Compound	Case	Method	Remark	Standard Gibbs energy change at 25 °C [kJ/mol]
aqueous conversion of [Ta(C6H5O3)(OH)4] (distorted octahedral, singlet, ligand bound by 1 carbonyl O and 1 phenolic O) to [Ta(C6H5O3)(OH)4(H2O)] (octahedral, singlet, ligand bound by 1 phenolic O)	balanced by liquid water; ligand, in any protonation state: maltolate	ωB97M-V/SMD//B3LYP-D4 with no outer waters	not checked against measurements	26.5
aqueous conversion of [Ce(C4H4O5)(H2O)6]⁺ (tricapped trigonal prismatic, doublet, ligand bound by 1 alcohol OH and 2 carboxyl O, protonated at coordinated alcohol O) to [Ce(C4H4O5)(H2O)7]⁺ (dodecahedral, doublet, ligand bound by 1 carboxyl O, protonated at alcohol O)	balanced by liquid water; ligand, in any protonation state: L-malate	LC-ωPBE-D3(BJ)/SMD//B3LYP-D4 with no outer waters	not checked against measurements	12.8
aqueous conversion of [Ru(C2H7NO)(OH)(H2O)4]⁺ (octahedral, singlet, ligand bound by 1 amine N, protonated at alcohol O) to [Ru(C2H7NO)(OH)(H2O)3]⁺ (octahedral, singlet, ligand bound by 1 alcohol OH and 1 amine N, protonated at coordinated alcohol O)	balanced by liquid water; ligand, in any protonation state: ethanolamine	r2SCAN-D4/SMD//B3LYP-D4 with no outer waters	not checked against measurements	0.4
the aqueous conversion of [Co(SO4)(OH)(H2O)4] (octahedral, singlet, ligand bound by 1 sulfuryl O) to [Co(SO4)(OH)(H2O)3] (octahedral, singlet, ligand bound by 2 sulfuryl O)	balanced by liquid water; ligand, in any protonation state: sulfate	PBE0-D3(BJ)/SMD//B3LYP-D4 with no outer waters	not checked against measurements	8.6